formula	case	theory	remark	result
clean (-111)-oriented monoclinic HfO2 surface	C atom (in C3H5O2; bonded to 2 O and C) of reacted EtCOOH (split into C3H5O2 (on Hf) and H (on O)), at a coverage of 0.76/nm²	HSE06 ΔSCF on r²SCAN+rVV10 geometries	its lab check passed, but had no case like this; other products may be lower; less sure, as electrons probably drifted into a level that the hole pulls down	C 1s binding energy (referenced to the vacuum level of the adsorbate-free surface, calibrated to one measured line) 294.14 eV
bare monoclinic ZrO2(-111)	C atom (bonded to 3 H and C; 1.8 Å above the adsorbate-free surface's top heavy atom) of intact adsorbed GaEt3, coverage 0.75 per nm²	r²SCAN ΔSCF on r²SCAN+rVV10 geometries	its lab check passed, but had no case like this	C 1s binding energy (referenced to the vacuum level of the adsorbate-free surface, calibrated to one measured line) 289.62 eV
(101)-oriented α-cristobalite SiO2 with surface concentrations of 2.4 × 10¹⁴ OSi(CH3)3/cm² and 2.4 × 10¹⁴ OH/cm²	surface C atom (bonded to 3 H, and to C of the adsorbate; 0.1 Å below the adsorbate-free surface's top heavy atom) beside reacted COS (turned into C2H3OS (with CH3 from the slab, on Si)), at a coverage of 0.61/nm²	HSE06 ΔSCF on r²SCAN+rVV10 geometries	its lab check passed, but had no case like this; one of several forms of this termination; other products may be lower	C 1s binding energy (referenced to the vacuum level of the adsorbate-free surface, calibrated to one measured line) 290.04 eV
hydrogen-passivated Si(110) surface with one H per outermost Si atom	C atom (in C5H3F6O2; bonded to 2 C and O) of reacted hexafluoroacetylacetone (enol) (turned into C5H3F6O2 (with H from the slab, on Si)), at a coverage of 0.80/nm²	HSE06 ΔSCF on r²SCAN+rVV10 geometries	its lab check passed, but had no case like this; other products may be lower; less sure, as electrons probably drifted into a level that the hole pulls down	C 1s binding energy (referenced to the vacuum level of the adsorbate-free surface, calibrated to one measured line) 291.92 eV
(0001)-oriented α-Al2O3 with its surface hydroxylated to 15.3 bridging OH per nm²	C atom (in C4H10AlO3; bonded to 3 H and C) of the adsorbed product of the step O-AlEt2* + O3 → O-AlEt(CH2CH2-OOOH)* (earlier: AlEt3 monomer binds at O-H and loses Et as C2H6), at a coverage of 0.73/nm²	r²SCAN ΔSCF on r²SCAN+rVV10 geometries	its lab check passed, but had no case like this; the product may have lower forms	C 1s binding energy (referenced to the vacuum level of the adsorbate-free surface, calibrated to one measured line) 288.57 eV
clean Mo(110) surface	C atom (bonded to 2 H, N and C) of intact adsorbed HNEtMe, at a coverage of 0.89/nm²	r²SCAN ΔSCF on r²SCAN+rVV10 geometries	its lab check passed, but had no case like this	C 1s core-level binding energy (CLBE, Fermi-level reference, aligned to one measured peak) 286.06 eV
clean Ru(0001) surface	C atom (bonded to H, 2 C and Mo, and to Ru of the surface; C-C 1.47 Å, C-Mo 2.41 Å, C-surface Ru 2.25 Å) of intact adsorbed Mo(C6H6)2, at a coverage of 0.99/nm²	PBEsol ΔSCF on r²SCAN+rVV10 geometries	its lab check passed, but had no case like this; partly dissociated, with a bond stretched by over 18%; at best metastable, as a reacted form is lower	C 1s core-level binding energy (CLBE, Fermi-level reference, aligned to one measured peak) 284.46 eV
anatase TiO2(001) hydroxylated to 4.7 terminal OH groups/nm²	C atom (bonded to 3 H and C) of intact adsorbed HexSH, at a coverage of 0.78/nm²	HSE06 ΔSCF on r²SCAN+rVV10 geometries	its lab check passed, but had no case like this; the real surface's full reconstruction is left out	C 1s binding energy (referenced to the vacuum level of the adsorbate-free surface, calibrated to one measured line) 289.83 eV
clean Ir(111) surface	C atom (in C2H5N; bonded to 2 H and N, and to Ir of the surface) of the adsorbed product of the step NMe2* → MeN=CH2* + H* (earlier: NMe2 is adsorbed alone), at a coverage of 0.98/nm²	RPBE ΔSCF on r²SCAN+rVV10 geometries	its lab check passed, but had no case like this; the product may have lower forms	C 1s core-level binding energy (CLBE, Fermi-level reference, aligned to one measured peak) 284.09 eV
clean W(110) surface	C atom (bonded to 2 C and N, and to W of the surface; C-C 1.42 to 1.46 Å, C-N 1.44 Å, C-surface W 2.43 Å) of intact adsorbed benzotriazole, at a coverage of 0.88/nm²	RPBE ΔSCF on r²SCAN+rVV10 geometries	its lab check passed, but had no case like this	C 1s core-level binding energy (CLBE, Fermi-level reference, aligned to one measured peak) 285.76 eV